Within DFT (r2SCAN), an I substitutional on Te (site 3 of 5) in a sheet of In₂Ga₄Te₅Se (1 in every 15 substituted) is found to have a lattice constant a of 4.190 Å, a lattice constant b of 24.21 Å, a height between the outermost atoms of 5.418 Å, a mean distance from the doped site to its 3 nearest neighbours of 3.042 Å and a change in area per atom of 1.596 %.